Simulation summary

Task: estimate the HSE06+D3(BJ) result for Ti$_{3}$S$_{4}$SeTe (space group P3m1, #156) (cell parameters taken from Hf$_{3}$S$_{4}$SeTe).
Answer: computed E$_{gap}$ 0.00 eV